{"compound": "La2ScTe2S2", "space_group": "I4/mmm", "method": "DFT-HSE06", "density of states N(E) averaged over approximately EF ± 0.2 eV [states/eV per atom]": 0.454}
{"compound": "ZrNiSi", "space_group": "P6_3mc", "method": "DFT-PBEsol", "V/N [Å^3/atom]": 14.9}
{"compound": "Hf6In5Sb", "space_group": "Cmmm", "method": "DFT-r2SCAN", "density of states N(E) averaged over approximately EF ± 0.4 eV [states/eV per atom]": 0.556}
{"compound": "AuCoO2", "space_group": "R-3m", "system": "(11-20) surface, 4.3 Å film", "method": "DFT-PBEsol", "maximum spin magnetic moment on a single atom [μB]": 1.867}